DFT results

bixbyite In2O3 (space group Ia-3), interstitial H, charge +1, atom: In with 6 O at 2.08 to 2.68 Å, 3.7 Å from the defect by r2SCAN => In Bader charge q (ground state) 1.92 e, Δq<sub>Bader</sub>(In) relative to the pristine bulk -0.01 e
pristine Ir(111), In atom (in CH3In; bonded to C, and to 3 Ir of the surface) of reacted InMe3 (split into CH3In (on Ir) and 2 × CH3 (on Ir)), at a coverage of 0.98/nm² by r2SCAN on r2SCAN+rVV10 geometries (remark: other products may be lower) => ground-state QTAIM charge of In 0.94 e, Bader charge on core-ionised In, counting the hole's positive charge 0.99 e, adsorbate Bader electron gain in the core-hole state (overstates charge transfer) 0.95
interstitially incorporated In in amorphous Si<sub>2</sub>N<sub>2</sub>O, charge +1 e, most stable site in each amorphous cell, cell-averaged by r2SCAN (remark: a learned potential made the glass) => Bader charge of In 0.85 e, total magnetization 0 μB
amorphous SiO<sub>2</sub> after drying, with 1.4 free OH/nm² and exposed, strained Si centers, In atom (in C2H6In; bonded to 2 C, and to O of the surface) of reacted InMe3 (split into C2H6In (on O) and CH3 (on Si)), at a coverage of 0.69/nm² by r2SCAN on r2SCAN+rVV10 geometries (remark: one small patch, and a learned potential made the glass; the surface is metastable, as it has a lower form; other products may be lower) => ground-state QTAIM charge of In 1.34 e, Bader charge on core-ionised In, counting the hole's positive charge 1.75 e, adsorbate Bader electron gain in the core-hole state (overstates charge transfer) 0.18
In_Ta substitutional defect in amorphous Ta<sub>50</sub>Si<sub>20</sub>N<sub>30</sub>, average over sites by r2SCAN (remark: a learned potential made the glass) => Bader charge of In 0.52 e, V<sub>B</sub>(In) 16.4 Å³, μ(In) 0.0 μB, separation of the indium atom from its closest neighbor 2.29 Å
cubic indium(III) phosphide (space group F-43m), V<sub>P</sub> center, charge +3, atom: In with 3 P at 2.49 Å, 3.1 Å from the defect by r2SCAN => In Bader charge q (ground state) 0.76 e, Δq<sub>Bader</sub>(In) relative to the pristine bulk -0.06 e
an extra In atom in amorphous silicon oxycarbide with 9% C and no H, charge +1, mean over cells by r2SCAN (remark: the glass is a bond-switching model) => QTAIM charge of In at the start of migration 0.92 e, net spin moment at the start of migration 0 μB, nearest-neighbor distance of In in the initial state of migration 2.74 Å, strain energy of the amorphous host at the initial state of the hop 0.24 eV
am-InGaZnO<sub>4</sub> with a surface OH concentration of 6.9 per nm², In atom (in C5H8InO3; bonded to 3 O, and to 2 O of the surface) of the adsorbed product of the step O-In(acac)2* + H2O → O-In(OH)(acac)* + Hacac (earlier: In(acac)3 binds at O-H and loses acac as Hacac), at a coverage of 0.86/nm² by r2SCAN on r2SCAN+rVV10 geometries (remark: one small patch, and a learned potential made the glass; the surface is metastable, as it has a lower form; the product may have lower forms) => ground-state QTAIM charge of In 1.95 e, Bader charge on core-ionised In, counting the hole's positive charge 2.39 e, adsorbate Bader electron gain in the core-hole state (overstates charge transfer) 0.27
single In atom on unsupported 1H-phase MoSe<sub>2</sub> monolayer with a pore left by removing one Mo and its full shell of six Se, relaxed adsorption geometry by r2SCAN+rVV10 => Bader charge of In 0.04 e, Hirshfeld spin moment of In 0.04 μB, total magnetization 1 μB, minimum In–Mo separation 3.06 Å
isolated In adatom on free-standing graphene containing a Stone-Wales defect, relaxed adsorption geometry by r2SCAN+rVV10 (remark: the atom heals the defect) => Bader charge of In 0.63 e, minimum In–C separation 2.66 Å
pristine CoSi<sub>2</sub>(111) terminated by a complete Si–Co–Si triple layer, In atom (bonded to 3 Cl, and to Co and Si of the surface) of intact adsorbed InCl3, at a coverage of 0.91/nm² by r2SCAN on r2SCAN+rVV10 geometries (remark: at best metastable, as a reacted form is lower) => ground-state QTAIM charge of In 1.14 e, Bader charge on core-ionised In, counting the hole's positive charge 1.29 e, adsorbate Bader electron gain in the core-hole state (overstates charge transfer) 0.81
interstitially incorporated In in amorphous TaN, relaxed from the largest voids, site-averaged by r2SCAN (remark: a learned potential made the glass) => Bader charge of In at its equilibrium site 0.27 e, volume assigned to indium at rest by Bader partitioning of the charge density 19.5 Å³, μ(In) at the equilibrium site 0.0 μB, nearest-neighbour distance from In at its equilibrium position 2.26 Å